1. NaBiWTeO8 [I-4]: r²SCAN shifted to the HSE06 gap + SOC refractive index perpendicular to the c axis at 589 nm 2.20, refractive index nc at 589 nm 2.18
2. Sc2Pt12Ge7 [P-6]: r2SCAN Sc 3d PDOS at EF (states/eV/Sc atom) 0.53, Pt 5d PDOS at EF (states/eV/Pt atom) 0.18, Ge 4s PDOS at EF (states/eV/Ge atom) 0.035, Ge 4p PDOS at EF (states/eV/Ge atom) 0.21
3. Cu2Au2Ga [Cmc21]: r2SCAN atomic volume 15 A^3/atom
4. Ti4Nb2Mo [P-1]: r2SCAN ε2^inter(0.5 eV) 124, ε2^inter(0.75 eV) 78, ε2^inter(1 eV) 53, ε2^inter(1.25 eV) 39, ε2^inter(1.5 eV) 30, ε2^inter(2 eV) 21
5. C5H10ClNO [P212121]: r²SCAN + SOC r²SCAN energy gap with spin-orbit interaction 4.85 eV
6. SrAgZnAl2 [Imm2]: r2SCAN dip position in the reflection spectrum 500 nm, reflectance at the dip 48 %
7. CrAsS [Pca21]: r2SCAN 3d orbital population per Cr atom (occupied states) 4.8, normalized first moment of the occupied Cr 3d projected density of states about the VBM -1.84 eV, 4s orbital population per As atom (occupied states) 1.7, normalized first moment of the occupied As 4s projected density of states about the VBM -10.19 eV, 4p orbital population per As atom (occupied states) 3.5, normalized first moment of the occupied As 4p projected density of states about the VBM -2.57 eV
8. Fe3IrAl4 [Pmmm]: r2SCAN C11 290 GPa, C12 113 GPa, C13 109 GPa, C22 274 GPa, C23 -4.0 GPa, C33 269 GPa